Relaxed structures from a DFT study of these cases:
- an O vacancy with added 2 H near the interface of amorphous HfO2 on monolayer WS2
- an O vacancy near the interface of amorphous HfO2 on monolayer WS2

They can include metastable forms and reference structures, such as a clean host or a free molecule. Learned potentials proposed many of the starting structures, and made any amorphous part.

A periodic cell (H10Hf46O95S32W16, charge +2), relaxed in HSE06+D3(BJ):
199
Lattice="12.6808 0 0 0 10.9819 0 0 0 19.6542" pbc="T T T"
S 1.341 1.505 1.518
S 4.505 1.51 1.513
S 7.671 1.501 1.5
S 10.864 1.507 1.529
S 2.921 4.242 1.535
S 6.09 4.238 1.51
S 9.279 4.223 1.515
S 12.445 4.229 1.513
S 1.348 6.982 1.494
S 4.495 7.003 1.527
S 7.672 6.984 1.488
S 10.856 6.97 1.476
S 2.939 9.75 1.498
S 6.09 9.752 1.517
S 9.269 9.755 1.495
S 12.453 9.751 1.473
W 9.257 0.589 3.049
W 9.262 6.072 3.035
W 12.443 6.072 3.044
W 1.346 8.817 3.031
W 7.676 8.815 3.036
W 10.869 8.811 3.01
W 2.925 0.594 3.062
W 6.092 0.591 3.066
W 12.445 0.572 3.065
W 1.341 3.327 3.083
W 4.514 3.332 3.072
W 7.679 3.329 3.053
W 10.86 3.334 3.079
W 2.924 6.079 3.069
W 6.095 6.076 3.053
W 4.516 8.828 3.062
S 9.278 9.706 4.547
S 1.337 1.487 4.62
S 4.508 1.502 4.621
S 7.677 1.504 4.609
S 10.832 1.481 4.613
S 2.937 4.252 4.629
S 6.104 4.254 4.608
S 9.259 4.256 4.609
S 12.44 4.265 4.621
S 1.337 6.998 4.602
S 4.519 6.995 4.61
S 7.685 6.994 4.59
S 10.842 6.992 4.567
S 2.922 9.738 4.59
S 6.107 9.734 4.613
S 12.443 9.702 4.569
H 8.922 10.099 6.682
H 1.901 9.834 6.753
H 11.113 7.158 7.095
H 8.993 3.419 7.164
H 2.386 2.098 7.33
O 11.853 10.641 7.288
O 12.014 2.522 7.365
H 6.321 5.45 7.404
O 11.991 7.355 7.433
O 1.646 9.222 7.445
O 9.094 10.745 7.37
Hf 10.643 1.156 7.537
O 6.74 6.305 7.563
O 1.616 4.693 7.695
O 3.647 6.656 7.678
O 8.909 2.817 7.918
O 5.336 3.898 7.856
O 5.277 1.194 8.215
Hf 3.622 4.8 8.305
O 3.932 10.099 8.253
Hf 0.877 2.9 8.444
Hf 12.427 9.178 8.388
O 11.076 4.913 8.459
O 7.48 8.982 8.523
Hf 3.14 8.252 8.649
Hf 6.706 2.675 8.688
Hf 0.118 5.819 8.668
Hf 3.356 1.119 8.791
Hf 5.886 10.206 8.884
O 1.239 7.523 9.136
O 7.45 0.627 9.298
O 1.17 1.132 9.266
Hf 7.189 7.029 9.287
O 10.408 0.707 9.439
O 10.631 8.808 9.409
Hf 9.013 10.049 9.437
O 3.094 3.046 9.536
O 9.111 6.41 9.458
O 5.237 8.092 9.515
O 7.487 4.423 9.608
Hf 9.614 4.385 9.701
O 0.632 4.202 9.988
O 3.63 5.474 10.212
O 0.436 9.755 10.223
O 5.961 2.539 10.52
O 12.202 6.53 10.534
O 3.154 0.39 10.601
O 11.131 3.164 10.65
O 3.014 8.322 10.752
O 5.671 10.596 10.794
O 8.408 8.507 10.877
O 8.543 2.631 10.99
Hf 10.183 7.322 10.994
O 6.411 6.202 11.073
Hf 1.106 0.514 11.217
Hf 0.82 8.036 11.228
Hf 4.556 6.996 11.28
O 8.841 10.901 11.346
Hf 7.075 1.047 11.448
Hf 10.277 1.539 11.351
O 10.245 5.321 11.431
Hf 2.931 3.937 11.55
Hf 6.808 4.15 11.611
Hf 12.188 4.654 11.752
Hf 3.987 10.18 12.008
O 1.732 2.295 12.111
O 1.504 5.314 12.052
O 11.605 8.311 12.134
O 12 0.723 12.213
O 4.868 4.165 12.328
O 5.203 8.566 12.489
O 1.936 10.142 12.455
Hf 8.23 9.264 12.801
O 9.269 7.37 13.009
O 6.86 2.401 13.056
O 8.18 4.652 13.059
O 3.742 6.509 13.103
O 1.49 7.819 13.051
O 4.469 0.607 13.182
O 7.06 10.827 13.168
O 9.78 1.673 13.315
O 12.271 3.534 13.433
O 12.148 6.11 13.642
O 9.91 9.804 13.573
O 2.807 3.955 13.717
Hf 1.801 6.034 14.025
Hf 11.026 7.926 14.101
Hf 11.147 0.338 14.18
Hf 1.31 2.555 14.193
O 6.018 5.908 14.184
Hf 8.534 3.002 14.33
Hf 5.006 7.684 14.341
Hf 8.047 6.261 14.437
O 7.163 8.276 14.405
Hf 1.57 9.397 14.419
Hf 5.915 0.864 14.508
Hf 4.659 4.419 14.5
O 12.224 9.563 14.558
O 1.684 0.496 14.67
O 3.555 9.082 14.792
O 4.809 2.468 15.199
Hf 11.558 4.757 15.213
O 9.991 6.155 15.163
O 0.945 4.527 15.341
O 12.431 1.721 15.383
O 1.34 7.498 15.393
O 10.181 3.249 15.49
O 7.794 4.513 15.539
O 3.461 5.829 15.46
O 7.532 1.761 15.571
O 5.702 10.273 15.706
O 10.173 0.515 15.85
O 9.962 8.672 15.907
O 2.253 2.546 16.131
O 11.985 6.503 16.446
O 5.217 7.775 16.357
O 7.834 6.914 16.503
O 5.28 4.503 16.618
Hf 7.05 8.867 16.627
O 1.642 9.631 16.638
Hf 1.271 0.682 16.738
Hf 3.884 9.471 16.844
Hf 11.22 2.053 17.079
Hf 4.226 2.401 17.147
O 11.832 4.045 17.184
Hf 10.181 7.085 17.152
O 8.072 10.482 17.18
O 3.33 0.489 17.319
Hf 1.225 3.943 17.322
Hf 0.827 7.686 17.278
O 12.065 0.089 17.436
Hf 7.196 5.049 17.369
Hf 10.254 10.151 17.396
Hf 3.801 5.957 17.462
Hf 7.747 1.52 17.551
O 3.052 7.88 17.803
O 1.637 5.883 17.861
O 5.801 1.535 17.956
O 0.546 2.172 18.034
O 11.622 8.417 17.969
O 3.247 3.961 18.057
O 9.741 1.227 18.229
O 7.824 3.407 18.155
O 5.623 9.385 18.162
O 9.155 5.636 18.253
O 8.982 8.487 18.292
O 5.652 6.063 18.537
H 5.807 10.24 18.568
H 9.522 4.861 18.685
H 5.802 6.821 19.107
H 8.863 8.325 19.229

A periodic cell (H10Hf46O95S32W16, charge +2), relaxed in HSE06+D3(BJ):
199
Lattice="12.6808 0 0 0 10.9819 0 0 0 19.6542" pbc="T T T"
S 4.569 1.376 1.548
S 7.734 1.371 1.52
S 10.935 1.375 1.548
S 6.151 4.113 1.532
S 9.347 4.102 1.525
S 12.522 4.105 1.536
S 10.93 6.848 1.502
S 1.422 6.859 1.532
S 7.737 6.86 1.513
S 3.007 9.621 1.537
S 6.154 9.617 1.547
S 9.34 9.623 1.527
S 12.529 9.621 1.509
S 1.415 1.373 1.551
S 2.992 4.113 1.568
S 4.559 6.88 1.566
W 10.941 8.686 3.043
W 12.514 0.445 3.095
W 2.994 0.457 3.103
W 6.161 0.46 3.093
W 9.324 0.463 3.07
W 1.411 3.199 3.112
W 4.583 3.203 3.103
W 7.748 3.204 3.068
W 10.928 3.21 3.091
W 2.994 5.949 3.106
W 6.165 5.949 3.081
W 9.33 5.947 3.054
W 12.513 5.945 3.072
W 1.418 8.691 3.074
W 4.581 8.703 3.103
W 7.743 8.687 3.067
S 7.746 1.382 4.629
S 10.898 1.364 4.629
S 6.181 4.124 4.632
S 9.328 4.129 4.622
S 12.503 4.135 4.641
S 1.405 6.867 4.637
S 4.593 6.865 4.643
S 7.757 6.864 4.617
S 10.908 6.862 4.591
S 2.987 9.602 4.646
S 6.179 9.607 4.646
S 9.347 9.582 4.575
S 12.513 9.58 4.609
S 1.403 1.359 4.652
S 4.581 1.372 4.654
S 3.006 4.12 4.663
H 8.977 10.076 6.672
H 11.352 7.342 6.872
H 9.001 3.408 7.134
O 11.868 10.636 7.304
H 2.351 2.047 7.368
O 12.041 2.526 7.385
H 6.317 5.436 7.413
O 12.153 7.45 7.395
O 9.112 10.74 7.354
Hf 10.662 1.151 7.52
O 6.657 6.321 7.59
O 3.591 6.674 7.575
O 1.622 4.648 7.704
O 5.269 3.876 7.806
O 8.931 2.829 7.906
O 4.243 9.794 7.865
O 1.857 9.747 7.997
Hf 3.608 4.857 8.238
O 5.018 1.133 8.308
Hf 3.01 0.432 8.374
O 11.104 4.915 8.45
Hf 12.584 9.249 8.444
Hf 0.882 2.868 8.484
O 7.493 9 8.511
Hf 0.121 5.84 8.612
Hf 6.591 2.624 8.659
Hf 3.225 8.216 8.694
Hf 5.923 10.248 8.86
O 1.277 7.506 9.111
O 7.422 0.707 9.211
O 1.101 1.101 9.296
Hf 7.168 7.073 9.284
O 10.411 0.718 9.425
O 9.077 6.383 9.435
O 10.663 8.825 9.416
Hf 9.059 10.042 9.41
O 3.148 3.061 9.627
O 7.439 4.36 9.563
O 5.229 8.054 9.595
H 3.974 2.551 9.696
Hf 9.577 4.372 9.65
O 0.749 4.189 10.057
O 3.581 5.549 10.138
O 3.152 0.111 10.312
O 0.42 9.693 10.38
O 5.888 2.547 10.511
O 12.168 6.504 10.46
O 11.139 3.175 10.595
O 3.023 8.259 10.822
O 5.766 10.563 10.791
O 8.417 8.519 10.852
O 8.538 2.653 10.995
Hf 10.168 7.327 10.963
O 6.455 6.214 11.073
Hf 1.13 0.491 11.247
Hf 0.841 7.913 11.237
Hf 10.273 1.558 11.325
O 8.819 10.929 11.294
Hf 7.059 1.08 11.444
O 10.221 5.314 11.41
Hf 4.569 6.916 11.355
Hf 2.799 4.056 11.548
Hf 6.78 4.172 11.575
Hf 12.149 4.672 11.714
Hf 4.031 10.149 11.893
O 1.45 5.522 12.023
O 1.774 2.304 12.106
O 11.598 8.236 12.125
O 12.013 0.757 12.196
O 4.801 4.352 12.245
O 5.221 8.569 12.485
O 2.064 10.264 12.518
Hf 8.223 9.3 12.776
O 4.543 0.623 13.032
O 6.812 2.464 13.02
O 8.134 4.698 13.038
O 9.246 7.402 12.998
O 1.462 7.919 13.089
O 3.713 6.579 13.207
O 7.119 10.901 13.189
O 9.775 1.713 13.288
O 12.289 3.581 13.394
O 9.918 9.84 13.519
O 2.739 4.055 13.674
O 12.147 6.155 13.685
Hf 1.742 6.116 14.065
Hf 11.014 7.967 14.081
Hf 11.135 0.381 14.165
Hf 1.3 2.599 14.195
O 5.988 5.983 14.208
Hf 8.51 3.047 14.294
Hf 8.031 6.305 14.421
Hf 5.021 7.791 14.372
O 7.169 8.332 14.408
Hf 1.573 9.476 14.436
Hf 5.871 0.907 14.468
Hf 4.603 4.52 14.487
O 12.217 9.617 14.532
O 1.687 0.56 14.697
O 3.53 9.11 14.855
O 4.753 2.529 15.13
Hf 11.531 4.805 15.229
O 9.976 6.211 15.159
O 12.414 1.774 15.366
O 0.909 4.569 15.351
O 1.301 7.564 15.427
O 7.495 1.813 15.527
O 10.159 3.293 15.46
O 7.789 4.556 15.519
O 3.377 5.818 15.522
O 5.682 10.296 15.658
O 10.154 0.561 15.829
O 9.949 8.728 15.894
O 2.236 2.613 16.128
O 5.211 7.818 16.396
O 11.958 6.53 16.494
O 7.824 6.958 16.494
O 5.259 4.533 16.595
Hf 7.042 8.918 16.634
O 1.619 9.688 16.672
Hf 1.264 0.739 16.755
Hf 3.864 9.518 16.879
Hf 11.201 2.095 17.066
Hf 4.214 2.475 17.108
Hf 10.146 7.138 17.147
O 11.802 4.079 17.188
O 8.057 10.544 17.151
O 3.32 0.551 17.313
Hf 1.201 3.998 17.331
Hf 7.185 5.089 17.35
Hf 0.794 7.736 17.308
O 12.044 0.143 17.425
Hf 10.234 10.201 17.38
Hf 7.731 1.575 17.504
Hf 3.774 5.997 17.491
O 3.03 7.924 17.831
O 5.787 1.586 17.907
O 1.607 5.931 17.896
O 0.532 2.223 18.038
O 11.579 8.479 17.974
O 7.814 3.45 18.137
O 3.229 4.006 18.067
O 9.719 1.278 18.209
O 5.614 9.5 18.158
O 9.134 5.681 18.251
O 8.925 8.544 18.27
O 5.647 6.061 18.54
H 5.787 10.382 18.509
H 9.506 4.908 18.682
H 5.804 6.76 19.178
H 8.815 8.418 19.214

A periodic cell (H10Hf46O95S32W16, charge +1, net moment 1 μB), relaxed in HSE06+D3(BJ):
199
Lattice="12.6808 0 0 0 10.9819 0 0 0 19.6542" pbc="T T T"
S 1.382 1.448 1.509
S 7.712 1.448 1.486
S 4.543 1.454 1.503
S 10.902 1.454 1.514
S 2.963 4.195 1.532
S 6.126 4.193 1.503
S 9.316 4.177 1.502
S 12.486 4.184 1.502
S 1.392 6.934 1.5
S 7.707 6.933 1.489
S 10.897 6.921 1.476
S 4.531 6.955 1.537
S 2.979 9.693 1.5
S 6.127 9.688 1.516
S 9.311 9.701 1.497
S 12.497 9.692 1.473
W 6.136 0.536 3.049
W 9.298 0.54 3.041
W 7.718 3.278 3.04
W 9.3 6.021 3.03
W 12.483 6.02 3.043
W 1.389 8.769 3.039
W 7.716 8.763 3.038
W 10.911 8.762 3.012
W 2.967 0.534 3.058
W 12.479 0.519 3.053
W 1.379 3.276 3.07
W 4.555 3.277 3.062
W 10.899 3.283 3.063
W 2.964 6.026 3.076
W 6.133 6.025 3.056
W 4.55 8.78 3.072
S 9.319 9.66 4.549
S 1.364 1.435 4.6
S 4.559 1.445 4.604
S 10.874 1.438 4.601
S 7.716 1.454 4.596
S 2.974 4.19 4.626
S 6.145 4.196 4.603
S 9.299 4.2 4.596
S 12.477 4.207 4.611
S 1.376 6.946 4.606
S 4.557 6.944 4.619
S 7.726 6.94 4.593
S 10.88 6.938 4.563
S 2.958 9.689 4.613
S 6.149 9.687 4.612
S 12.484 9.659 4.574
H 3.139 1.315 6.483
H 8.99 10.116 6.689
H 2.605 1.831 6.92
H 11.296 7.44 6.862
H 9.002 3.427 7.158
O 11.822 10.657 7.263
O 12.057 2.538 7.405
H 6.248 5.447 7.441
O 12.117 7.525 7.356
O 9.087 10.787 7.369
Hf 10.662 1.205 7.548
O 6.659 6.311 7.586
O 1.528 4.692 7.663
O 3.533 6.64 7.673
O 5.237 3.883 7.811
O 8.945 2.832 7.918
O 4.228 9.832 7.908
O 1.842 9.829 8.022
O 5.061 1.134 8.335
Hf 3.536 4.765 8.31
O 11.006 4.992 8.394
Hf 12.578 9.305 8.418
Hf 3.018 0.54 8.457
O 7.488 9.001 8.522
Hf 0.873 2.941 8.592
Hf 0.054 5.881 8.586
Hf 6.52 2.612 8.697
Hf 3.187 8.253 8.677
Hf 5.911 10.24 8.894
O 1.223 7.56 9.087
O 7.426 0.701 9.264
O 1.06 1.109 9.317
Hf 7.149 7.066 9.285
O 10.416 0.729 9.448
O 10.646 8.841 9.415
Hf 9.049 10.061 9.419
O 2.895 3.115 9.517
O 9.05 6.409 9.452
O 7.438 4.357 9.584
Hf 9.568 4.392 9.643
O 5.227 8.069 9.603
O 0.547 4.323 9.99
O 3.644 5.474 10.207
O 3.134 0.116 10.394
O 0.365 9.725 10.376
O 12.152 6.561 10.476
O 5.904 2.541 10.566
O 11.106 3.188 10.616
O 2.997 8.245 10.792
O 5.743 10.566 10.83
O 8.402 8.531 10.87
Hf 10.161 7.345 10.958
O 8.53 2.65 11.052
O 6.438 6.2 11.088
Hf 1.125 0.48 11.248
Hf 0.814 7.971 11.214
Hf 10.272 1.564 11.35
Hf 4.559 6.942 11.323
O 8.833 10.924 11.325
O 10.208 5.338 11.402
Hf 7.069 1.068 11.463
Hf 2.914 3.937 11.501
Hf 6.809 4.156 11.594
Hf 12.139 4.699 11.74
Hf 4.019 10.154 11.946
O 1.49 5.352 12.032
O 1.763 2.267 12.107
O 11.58 8.261 12.15
O 12.006 0.748 12.226
O 4.847 4.231 12.313
O 5.202 8.555 12.508
O 2.019 10.185 12.511
Hf 8.22 9.279 12.791
O 9.235 7.383 13.012
O 4.498 0.611 13.11
O 6.827 2.424 13.073
O 8.163 4.666 13.069
O 1.454 7.841 13.063
O 3.723 6.529 13.167
O 7.095 10.862 13.2
O 9.776 1.681 13.324
O 12.267 3.541 13.404
O 12.131 6.107 13.642
O 9.908 9.814 13.555
O 2.778 3.971 13.703
Hf 1.779 6.043 14.021
Hf 11.009 7.931 14.084
Hf 11.141 0.344 14.172
Hf 1.297 2.566 14.179
O 5.998 5.93 14.212
Hf 8.513 3.009 14.32
Hf 8.031 6.273 14.432
Hf 5.003 7.716 14.365
O 7.154 8.297 14.419
Hf 1.568 9.41 14.423
Hf 5.885 0.876 14.493
Hf 4.627 4.44 14.486
O 12.215 9.568 14.559
O 1.67 0.509 14.688
O 3.537 9.079 14.842
O 4.775 2.481 15.18
Hf 11.539 4.762 15.209
O 9.976 6.166 15.16
O 0.92 4.532 15.336
O 12.416 1.738 15.38
O 1.331 7.502 15.403
O 10.163 3.259 15.488
O 7.789 4.521 15.543
O 3.417 5.797 15.494
O 7.506 1.775 15.57
O 5.684 10.278 15.698
O 10.161 0.522 15.846
O 9.93 8.69 15.908
O 2.238 2.562 16.129
O 11.966 6.51 16.447
O 5.212 7.782 16.387
O 7.823 6.923 16.508
O 5.266 4.495 16.625
Hf 7.043 8.882 16.624
Hf 1.258 0.694 16.741
O 1.623 9.641 16.658
Hf 3.868 9.479 16.868
Hf 11.204 2.064 17.072
Hf 4.211 2.423 17.136
Hf 10.158 7.097 17.142
O 11.814 4.055 17.184
O 8.056 10.5 17.19
O 3.315 0.504 17.325
Hf 1.206 3.955 17.316
Hf 0.809 7.694 17.278
O 12.048 0.103 17.439
Hf 7.182 5.056 17.364
Hf 10.238 10.163 17.389
Hf 7.73 1.536 17.542
Hf 3.781 5.957 17.473
O 3.037 7.884 17.821
O 5.784 1.549 17.95
O 1.614 5.89 17.874
O 0.531 2.186 18.035
O 11.599 8.43 17.964
O 3.226 3.967 18.068
O 9.724 1.247 18.224
O 7.807 3.419 18.165
O 5.616 9.421 18.168
O 9.146 5.644 18.252
O 8.958 8.496 18.29
O 5.641 6.061 18.543
H 5.799 10.29 18.544
H 9.516 4.865 18.673
H 5.793 6.829 19.098
H 8.841 8.337 19.227

A periodic cell (H10Hf46O95S32W16), relaxed in HSE06+D3(BJ):
199
Lattice="12.6808 0 0 0 10.9819 0 0 0 19.6542" pbc="T T T"
S 1.391 1.705 1.515
S 4.55 1.709 1.521
S 7.712 1.7 1.511
S 10.904 1.707 1.525
S 2.974 4.447 1.529
S 6.139 4.429 1.524
S 9.319 4.415 1.53
S 12.482 4.426 1.513
S 1.39 7.184 1.49
S 4.549 7.207 1.522
S 7.715 7.174 1.495
S 10.896 7.161 1.479
S 2.983 9.952 1.498
S 6.133 9.957 1.518
S 9.311 9.953 1.484
S 12.5 9.95 1.466
W 9.304 0.784 3.049
W 9.305 6.266 3.044
W 12.487 6.269 3.044
W 1.392 9.02 3.028
W 7.72 9.013 3.032
W 10.914 9.011 3.002
W 2.969 0.79 3.068
W 6.135 0.79 3.074
W 12.489 0.774 3.057
W 1.387 3.533 3.074
W 4.556 3.532 3.078
W 7.723 3.523 3.071
W 10.903 3.526 3.087
W 2.972 6.285 3.061
W 6.136 6.274 3.059
W 4.556 9.03 3.063
S 9.325 9.901 4.539
S 1.379 1.697 4.61
S 4.548 1.702 4.631
S 7.724 1.692 4.621
S 10.882 1.667 4.62
S 2.976 4.466 4.62
S 6.142 4.454 4.618
S 9.307 4.451 4.623
S 12.487 4.46 4.622
S 1.384 7.2 4.598
S 4.56 7.2 4.612
S 7.726 7.194 4.596
S 10.888 7.195 4.564
S 2.96 9.932 4.606
S 6.151 9.929 4.614
S 12.49 9.905 4.565
H 9.108 10.132 6.699
H 11.245 7.312 6.978
H 2.874 3.13 7.07
H 2.146 1.36 7.156
H 9.118 3.324 7.221
O 12.206 2.475 7.343
O 11.902 10.555 7.337
H 6.369 5.329 7.448
O 12.1 7.377 7.412
O 9.195 10.769 7.41
O 3.622 6.547 7.496
Hf 10.815 1.152 7.645
O 6.752 6.212 7.566
O 5.387 3.796 7.738
O 1.492 4.805 7.685
O 4.268 9.614 7.919
O 9.039 2.714 7.966
O 1.89 9.588 8.034
Hf 3.613 4.648 8.102
Hf 1.255 2.791 8.233
O 5.076 0.956 8.269
Hf 3.053 0.263 8.422
O 10.97 4.833 8.418
O 7.538 8.91 8.504
Hf 12.615 9.146 8.464
Hf 0.028 5.715 8.629
Hf 6.526 2.484 8.686
Hf 3.239 7.997 8.701
Hf 5.943 10.105 8.895
O 1.251 7.382 9.131
O 7.441 0.59 9.269
O 1.126 1.069 9.321
Hf 7.17 6.983 9.282
O 10.662 8.731 9.435
Hf 9.09 9.981 9.43
O 10.49 0.62 9.514
O 3.031 3.063 9.46
O 9.059 6.301 9.487
O 7.436 4.23 9.577
O 5.254 7.907 9.616
Hf 9.553 4.279 9.675
O 0.711 4.091 10.024
O 3.575 5.504 10.04
O 0.415 9.585 10.397
O 3.134 10.981 10.376
O 5.885 2.434 10.548
O 12.122 6.422 10.497
O 11.091 3.099 10.63
O 5.756 10.449 10.821
O 3.035 8.115 10.859
O 8.415 8.455 10.87
Hf 10.159 7.238 10.985
O 8.519 2.547 11.074
O 6.498 6.111 11.084
Hf 1.128 0.413 11.211
Hf 0.853 7.791 11.235
Hf 2.704 3.935 11.279
O 8.834 10.843 11.333
Hf 10.275 1.48 11.38
O 10.205 5.229 11.449
Hf 4.574 6.704 11.368
Hf 7.054 0.978 11.46
Hf 6.772 4.07 11.565
Hf 12.143 4.578 11.678
Hf 4.003 9.988 11.901
O 1.441 5.467 11.968
O 1.743 2.211 12.077
O 12.011 0.672 12.245
O 4.775 4.375 12.16
O 11.592 8.154 12.158
O 5.237 8.423 12.474
O 2.044 10.155 12.529
Hf 8.227 9.218 12.785
O 9.232 7.316 13.019
O 4.517 0.452 13.08
O 6.765 2.374 13.055
O 8.117 4.601 13.063
O 1.457 7.817 13.099
O 7.121 10.815 13.218
O 9.772 1.613 13.348
O 3.713 6.482 13.263
O 12.282 3.506 13.391
O 2.713 3.967 13.602
O 9.92 9.747 13.551
O 12.152 6.075 13.707
Hf 1.733 5.998 14.029
Hf 1.302 2.523 14.146
Hf 11.018 7.874 14.086
Hf 11.152 0.279 14.185
O 5.983 5.886 14.223
Hf 8.495 2.953 14.303
Hf 4.553 4.434 14.402
Hf 8.024 6.21 14.428
Hf 5.027 7.702 14.358
O 7.171 8.248 14.426
Hf 1.577 9.377 14.424
Hf 5.847 0.822 14.463
O 12.218 9.508 14.582
O 1.673 0.471 14.69
O 3.542 9.032 14.85
O 4.742 2.465 15.102
Hf 11.528 4.716 15.219
O 9.97 6.127 15.171
O 0.9 4.471 15.34
O 12.412 1.692 15.367
O 1.343 7.455 15.43
O 7.489 1.725 15.548
O 10.149 3.211 15.475
O 7.802 4.471 15.546
O 3.344 5.652 15.536
O 5.69 10.22 15.693
O 10.155 0.469 15.854
O 9.912 8.652 15.929
O 2.245 2.529 16.11
O 5.21 7.729 16.387
O 11.961 6.453 16.484
O 7.812 6.875 16.515
O 5.26 4.432 16.625
Hf 7.047 8.836 16.62
Hf 1.272 0.657 16.734
O 1.633 9.603 16.674
Hf 3.87 9.431 16.87
Hf 11.204 2.012 17.062
Hf 4.219 2.415 17.086
O 11.804 3.999 17.189
Hf 10.153 7.058 17.151
O 8.05 10.453 17.218
O 3.331 0.468 17.296
Hf 1.205 3.911 17.308
Hf 0.812 7.647 17.293
O 12.052 0.064 17.439
Hf 7.164 5.006 17.354
Hf 10.241 10.119 17.407
Hf 7.726 1.496 17.514
Hf 3.768 5.893 17.478
O 3.037 7.831 17.826
O 5.781 1.52 17.907
O 1.605 5.838 17.905
O 0.541 2.143 18.026
O 11.603 8.399 17.97
O 3.22 3.907 18.08
O 9.723 1.212 18.223
O 7.802 3.376 18.163
O 5.622 9.349 18.178
O 9.135 5.606 18.257
O 8.973 8.455 18.324
O 5.625 6.022 18.552
H 5.817 10.202 18.58
H 9.504 4.815 18.654
H 5.771 6.832 19.046
H 8.832 8.247 19.248
